rhombohedral cesium strontium bromide [R3c], (112̄0) facet, d_slab = 8.4 Å | MACE-MPA-0 (machine-learned potential) (remark: doubtful) | surface energy γ: 0.18 J/m2
tetragonal Ba₃InS₄Cl [I4/mcm], neutral Li in an interstitial position, cell size N_atoms = 36 | DFT-r2SCAN | computed max. energy gap near E_F: 2.152 eV | computed energy of the lowest unoccupied state relative to the highest occupied state: 0.619 eV
W2Mo2Si6GeC9 [R3m], middle pair | DFT-HSE06 (remark: doubtful: it includes the strain energy of another functional's geometry) | pair interaction energy (negative = attractive): -3.099 eV
monoclinic Zr₂Sn₃S₃Se₇ [Cm], neutral F in an interstitial position, 30-site supercell, all Δμ = 0 relative to the elemental phases | PET-MAD-S 1.6+D3(BJ) (machine-learned potential) | E_f: -2.55 eV
tetragonal BaYSe₂F [P4/mmm], neutral missing Y atom, 30-site supercell, all Δμ = 0 relative to the elemental phases | DFT (LDA) (remark: doubtful: it includes the strain energy of another functional's geometry) | E_f: 8.87 eV
monoclinic Ag₂Cu₂AlInGa₂Se₄Te₄ [C2] | DFT-r2SCAN | m_e*: 0.09 m₀
FeSi-type OsSi [P213] | SevenNet-0 (machine-learned potential) | heat of formation: -0.44 eV per atom; vs observed: formation enthalpy -65.2 kJ/mol (298 K)
rhombohedral Ta₂V₃Co [R3̄m], Ti at the vanadium position, 1/12 substitution | DFT-HSE06 | substitution energy E_sub: 0.13 eV
SrAuCuGe2 [I-4m2], (100) surface, 4.3 Å film | DFT-r2SCAN | computed band gap: 0.00 eV
tetragonal CuCd₂InS₄ [I4̄2m], (1 0 0) facet, d_slab = 11.3 Å | DFT-HSE06 | computed minimum vertical band gap: 1.981 eV
rhombohedral BaMg₂Ag₂Ga₂ [R3̄m], (101̄1) facet, d_slab = 11.6 Å | DFT-PBEsol | WF: 3.52 eV
hexagonal Ni₃In [P6₃/mmc], Ag at the In position, 1/6 substitution | vdW-DF-cx | average DOS within approximately ±0.4 eV of the Fermi level: 1.270 states/eV per atom | degree of spin polarisation around E_F: -27.31 % | maximum local spin moment: 0.264 μ_B
monoclinic Y₂ScZr₃N₆ [C2/m], neutral Zr on the Y site, cell size N_atoms = 36 | DFT-PBEsol | average DOS within approximately ±0.4 eV of the Fermi level: 0.232 states/eV per atom
rhombohedral InAl₄P₃Sb₂ [R3m] | r2SCAN+SOC | direction-averaged hole mass m_h (harmonic mean): 0.237 m₀
triclinic SrPt₂In₂ [P1̄], Ga at the In position (4-fold site), 1/12 substitution | DFT-PBEsol | average DOS within approximately ±0.4 eV of the Fermi level: 0.474 states/eV per atom
tetragonal MgPtIn₄ [I4/mcm] | DFT-PBEsol | computed band gap: 0.00 eV